formula; system; method; remark; result
non-crystalline SiO₂ with 4.1 surface OH groups per square nanometer; "reaction O-H* + HfCp(NMe2)3 → O-Hf(C5H5)(NMe2)2* + HNMe2 (HfCp(NMe2)3 = (cyclopentadienyl)tris(dimethylamido)hafnium) at a full inhibitor layer of butyltrihydroxysilane (bound by Si(nBu)(OH)3 + H* → SiC4H11O2* + H2O; 2.8 per nm²), less one molecule per cell,, simulation cell cross-section 1.45 nm²"; r2SCAN+rVV10; "one patch of a glass that a learned potential made; the slab has a lower form"; "reacting H-N distance at the transition state 1.04 Å; reacting Hf-O distance at the transition state 2.89 Å; reacting O-H distance at the transition state 1.79 Å; reacting Hf-N distance at the transition state 2.31 Å"
amorphous In-Ga-Zn oxide (In:Ga:Zn = 1:3:6); "Ga atom (bonded to 4 O; 3.19 Å from the defect) at an O vacancy holding one H (charge -1; as H on metal; the missing O was bonded to 1 In, 2 Ga and 1 Zn; nearest metals Ga at 1.7 Å, Ga at 1.7 Å, Zn at 1.9 Å, In at 2.6 Å and Ga at 3.2 Å)"; r2SCAN; "not checked against measurements; a learned potential made the glass; metals trap two of the electrons, and in HSE06 such forms are almost never as stable as charge +1; without the cell's charged background, about 0.2 eV higher per unit of positive charge; with the core hole its sign may differ"; "initial-state chemical shift of the Ga 1s binding energy from its mean in the defect-free film 0.15 eV; Ga 1s binding energy shift in the initial-state approximation, relative to the same atom without the defect -0.06 eV"